First-principles data

With HSE06, we obtain for a (110) thin film of Co2Pt (~7 Å thick ({100} of the parent cubic lattice), outermost Co replaced by Ni) (remark: doubtful: the cells may be in different spin or electronic states, so their differences needn't come from the stated change) a WF of 4.52 eV.
With optPBE-vdW, we obtain for the (101) surface of RhCo2 (P4/nmm) (t_film = 10.0 Å) a near-Fermi-level density of states (DOS, window half-width ≈ 0.2 eV) of 1.442 states/eV per atom, an electron spin polarization in an energy window around E_F of -33.17 % and a maximum atom-resolved spin moment of 1.811 μ_B.
With GGA-PBEsol, we obtain for bismuth at the selenium position (BiSe) (site 1 of 3) in a sheet of Hf2PtS3Se3 (sublattice concentration 1/9) a substitution energy E_sub of 1.66 eV.
Calculations on a neutral zirconium-site vacancy (VZr) in ZrCu4Zn (F-43m) (24 atoms per supercell, pure elements as reference) with HSE06 (remark: doubtful: it includes the strain energy of another functional's geometry) yield a defect formation energy of 2.33 eV.
With r²SCAN+rVV10, we obtain for CoGa5 (I4/mcm) a near-Fermi-level density of states (DOS, window half-width ≈ 0.4 eV) of 0.334 states/eV per atom.
With GGA-PBEsol, we obtain for SnO2 (tin dioxide) (Pnma) a formation enthalpy of -1.64 eV/atom. In the lab, SnO2 (rutile, P42/mnm) shows a formation enthalpy of -138.8 kcal/mol, or -2.006 eV/atom.
Calculations on the (100) surface of BaCoTe2O8 (C2/m) (t_film = 12.7 Å) with HISS yield an ionization potential of 7.16 eV.
Calculations on the (10-11) surface of TaW2Mo2 (R-3m) (t_film = 11.2 Å) with HSE06 yield a near-Fermi-level density of states (DOS, window half-width ≈ 0.2 eV) of 0.518 states/eV per atom.
Calculations on Nb3TaVN5 (Cm) with AM05 (remark: doubtful: it includes the strain energy of another functional's geometry) yield a ΔH_mix relative to Nb3V2N5 (Cm) and Nb3Ta2N5 (Cm) of 8.777 meV per atom.
Calculations on the (110) surface of V3Rh2Pt (P4/mmm) (t_film = 5.7 Å) with optB88-vdW (remark: doubtful: it includes the strain energy of another functional's geometry) yield a surface energy per unit area of 2.73 J m-2.
Calculations on the (11-20) surface of TlCdAsBr6 (P312) (t_film = 13.9 Å) with HISS+SOC yield an electron affinity of 3.70 eV.
Calculations on a neutral nitrogen-site vacancy (VN) (site 1 of 3) in Sr2CaWN4 (Pmn21) (supercell size: 32 atoms) with r²SCAN yield a total spin magnetic moment of the cell of 1 μ_B.
Calculations on a neutral tin-on-platinum antisite (SnPt) in Sn2Pt2S7Te (Cm) (supercell size: 24 atoms) with vdW-DF-C09 yield a computed widest gap in the density of states around E_F of 0.457 eV and a computed gap between the highest occupied and lowest unoccupied levels of 0.457 eV.
With HSEsol, we obtain for the (110) surface of Ag2Cu3Al8 (Cmmm) (t_film = 6.8 Å) a WF of 4.47 eV.
Calculations on Ta6Nb6Pd3Pt (R3) with r²SCAN yield a density ρ of 12.95 g/cm^3, a mean NN distance of 2.652 angstrom, an a-axis length of 7.312 angstrom, a cell parameter along the c axis of 17.92 angstrom, an average distance between Pt and its 12 nearest neighbours of 2.885 angstrom and an average distance between Pd and its 12 nearest neighbours of 2.893 angstrom.
Calculations on the (100) surface of CaMgIn (P4/nmm) (t_film = 8.9 Å) with HSE06 yield a computed band gap E_g of 0.00 eV.